First-principles data

Compound & Space group & System & Theory & Remark & Ionization energy [eV] \\
\hline
β-Zn2V2O7 & C2/m & (110) surface & r2SCAN meta-GGA & - & 7.7 \\
MoSi2P4(0001) & R3m & - & r2SCAN meta-GGA & - & 5.6 \\
Tl2Se(0001) & P63/mmc & - & r2SCAN+rVV10 & - & 3.9 \\
Pr3Ta3N8(001) & P21/c & - & r2SCAN meta-GGA & 4f levels left out & 5.1 \\
ordered BiSbTe0.5Se2.5(001) & P2/m & - & r2SCAN+rVV10 & - & 5.6 \\
B14As3P11(11-20) & R3m & - & r2SCAN+rVV10 & - & 5.5 \\
orthorhombic antiperovskite Sr3SiO(100) & - & - & r2SCAN meta-GGA & - & 1.9 \\
Re8OsSiAs20(100) & C2/m & - & r2SCAN+rVV10 & - & 5.0 \\
ordered Li2MgHf0.5Zr1.5N4(0001) & R-3m & - & r2SCAN meta-GGA & - & 2.3 \\
TiSi2O6 & C2/m & (110) surface & r2SCAN meta-GGA & - & 8.0 \\
Na2AgAuO2(100) & Fmmm & - & r2SCAN meta-GGA & - & 3.9 \\
ZnGa2Cl4(100) & P21/c & - & r2SCAN+rVV10 & - & 6.6 \\
Cs2HfO3(110) & Cmcm & - & r2SCAN meta-GGA & - & 3.2 \\
Ca27SiC26Se9 & P3m1 & (11-20) surface & r2SCAN meta-GGA & - & 3.0 \\
BaVO3Cl(001) & Pnma & - & r2SCAN+rVV10 & - & 7.1 \\
BeGa2O4(121) & Pnma & - & r2SCAN meta-GGA & - & 7.2 \\